r2SCAN meta-GGA predicts that an In atom (with a share of the trapped electrons; neighbours O at 2.10, 2.14 and 2.15 Å; nearest metal In at 2.87 Å; 3.4 Å from the defect) at interstitial H (charge -1; as a hydroxyl; nearest metals Ga at 2.4 Å, Ga at 2.4 Å, Zn at 2.6 Å, Zn at 3.1 Å and Zn at 3.1 Å) in InGaZnO4 with an amorphous structure (remark: a learned potential made the glass; metals trap two of the electrons, and in HSE06 such forms are almost never as stable as charge +1; includes a lasting rearrangement of the glass) has an increase in s-electron count within the atomic sphere relative to the same atom without the defect of 0.11.